Calculations on Zr5InSb3 (space group P6_3/mcm) with r²SCAN yield a mean Bader charge (Zr) of 1.11 e, a mean Bader charge (In) of -0.93 e and a mean Bader charge (Sb) of -1.54 e. Calculations on Sr2BiScO6 (space group R-3) with r²SCAN yield a mean Bader charge (Sr) of 1.63 e, a mean Bader charge (Bi) of 2.62 e, a mean Bader charge (Sc) of 2.10 e and a mean Bader charge (O) of -1.33 e. With r²SCAN, we obtain for YbCr4Al8 (space group I4/mmm) a mean Bader charge (Yb) of 1.35 e, a mean Bader charge (Cr) of -0.48 e and a mean Bader charge (Al) of 0.07 e. With r²SCAN, we obtain for Ti3PdC (space group I4/mcm) a mean Bader charge (Ti) of 1.46 e, a mean Bader charge (Pd) of -2.15 e and a mean Bader charge (C) of -2.24 e. Calculations on MgAu7Ga2Bi2 (space group C2/m) with r²SCAN yield a mean Bader charge (Mg) of 1.65 e, a mean Bader charge (Au) of -0.58 e, a mean Bader charge (Ga) of 0.65 e and a mean Bader charge (Bi) of 0.55 e. With r2SCAN+rVV10, we obtain for C22H28CoN2O10 (space group P-1) a mean Bader charge (N) of -1.30 e, a mean Bader charge (H) of 0.27 e, a mean Bader charge (Co) of 1.42 e, a mean Bader charge (C) of 0.28 e and a mean Bader charge (O) of -1.25 e. With r2SCAN+rVV10, we obtain for C22H24N2O6S (space group P1) a mean Bader charge (C) of 0.12 e, a mean Bader charge (H) of 0.05 e, a mean Bader charge (O) of -1.02 e, a mean Bader charge (N) of -0.49 e and a mean Bader charge (S) of 3.23 e. Calculations on K2Cr2PuS6 (space group C2/m) with r²SCAN yield a mean Bader charge (K) of 0.82 e, a mean Bader charge (Cr) of 1.42 e, a mean Bader charge (Pu) of 1.91 e and a mean Bader charge (S) of -1.06 e. Calculations on C12H14MgN4O10 (space group P-1) with r2SCAN+rVV10 yield a mean Bader charge (Mg) of 1.78 e, a mean Bader charge (C) of 0.94 e, a mean Bader charge (O) of -1.30 e, a mean Bader charge (N) of -1.36 e and a mean Bader charge (H) of 0.38 e. Calculations on Ba2WO5 (space group Pnma) with r²SCAN yield a mean Bader charge (Ba) of 1.61 e, a mean Bader charge (W) of 3.07 e and a mean Bader charge (O) of -1.26 e. Calculations on Ti3PN2 (space group P6_3/mmc) with r²SCAN yield a mean Bader charge (Ti) of 1.68 e, a mean Bader charge (P) of -1.36 e and a mean Bader charge (N) of -1.84 e. With r²SCAN, we obtain for CaCo4As2 (space group P42/mnm) a mean Bader charge (Ca) of 1.35 e, a mean Bader charge (Co) of 0.11 e and a mean Bader charge (As) of -0.90 e. Calculations on Ta2NbSe4S2 (space group P3m1) with r2SCAN+rVV10 yield a mean Bader charge (Ta) of 1.63 e, a mean Bader charge (Nb) of 1.75 e, a mean Bader charge (Se) of -0.81 e and a mean Bader charge (S) of -0.90 e. Calculations on Sc8Ru2Al (space group Imm2) with r²SCAN yield a mean Bader charge (Sc) of 1.26 e, a mean Bader charge (Ru) of -3.69 e and a mean Bader charge (Al) of -2.67 e. With r²SCAN, we obtain for HfZrCu2Ga2 (space group P-6m2) a mean Bader charge (Hf) of 1.60 e, a mean Bader charge (Zr) of 1.50 e, a mean Bader charge (Cu) of -0.85 e and a mean Bader charge (Ga) of -0.70 e. Calculations on TlNdS2 (space group R-3m) with r2SCAN+rVV10 yield a mean Bader charge (Tl) of 0.61 e, a mean Bader charge (Nd) of 1.94 e and a mean Bader charge (S) of -1.27 e. With r²SCAN, we obtain for Pb2OF2 (space group P4_2/nmc) a mean Bader charge (Pb) of 1.43 e, a mean Bader charge (O) of -1.22 e and a mean Bader charge (F) of -0.82 e. With r²SCAN, we obtain for Zr2Pd2P3 (space group C2/m) a mean Bader charge (Zr) of 1.74 e, a mean Bader charge (Pd) of -0.29 e and a mean Bader charge (P) of -0.97 e. With r²SCAN, we obtain for SrAg2InGe (space group Imm2) a mean Bader charge (Sr) of 1.42 e, a mean Bader charge (Ag) of -0.43 e, a mean Bader charge (In) of 0.18 e and a mean Bader charge (Ge) of -0.74 e. Calculations on YMn2Si3 (space group Cmcm) with r²SCAN yield a mean Bader charge (Y) of 1.66 e, a mean Bader charge (Mn) of -0.03 e and a mean Bader charge (Si) of -0.53 e. With r²SCAN, we obtain for Mg3V2O8 (space group Cmce) a mean Bader charge (Mg) of 1.77 e, a mean Bader charge (V) of 2.29 e and a mean Bader charge (O) of -1.24 e. With r²SCAN, we obtain for Ca3Cu2Zn9 (space group Immm) a mean Bader charge (Ca) of 1.36 e, a mean Bader charge (Cu) of -0.40 e and a mean Bader charge (Zn) of -0.37 e. Calculations on Na6CoCl8 (space group R-3m) with r2SCAN+U yield a mean Bader charge (Na) of 0.88 e, a mean Bader charge (Co) of 1.28 e and a mean Bader charge (Cl) of -0.82 e. With r2SCAN+U, we obtain for K2MgNp3O12 (space group P-1) a mean Bader charge (K) of 0.92 e, a mean Bader charge (Mg) of 1.78 e, a mean Bader charge (Np) of 2.94 e and a mean Bader charge (O) of -1.04 e.